Simulation summary

- thermal ALD of Rh on Rh(111) from Rh(acetylacetonate)(CO)₂, followed by (CH₃)₂NNH₂, doses: 10 Pa for 2 s then 100 Pa for 10 s, with 5 s purges, acac: acetylacetonate: a mean-field microkinetic model on rev-vdW-DF2 (worse than guessing on published processes) (remark: this model missed its lab check; the model has no sink for the precursor's carbon, so any that stays limits growth; self-limited growth, with solid C favoured) net growth per cycle (GPC) of Rh at 200 °C 1.2 atoms/nm²